When EuHgPb (P6_3mc) is calculated with r²SCAN (remark: metallic, and in good metals electrons carry most of the heat), the Pugh's ratio B/G is 1.81, the compressional wave velocity is 2.65 km/s, the sound velocity v_T (shear mode) is 1.49 km/s, the average elastic wave velocity v_m is 1.66 km/s, the Debye temperature is 161 K and the minimum phonon thermal conductivity is 0.33 W m-1 K-1.

We ran r²SCAN on Ca2Ni5Zn5 (Pmmm) (remark: metallic, and in good metals electrons carry most of the heat) and found that its Pugh's ratio B/G is 1.91, its compressional wave velocity is 5.28 km/s, its sound velocity v_T (shear mode) is 2.94 km/s, its average elastic wave velocity v_m is 3.27 km/s, its Debye temperature is 396 K and its minimum phonon thermal conductivity is 1.0 W m-1 K-1.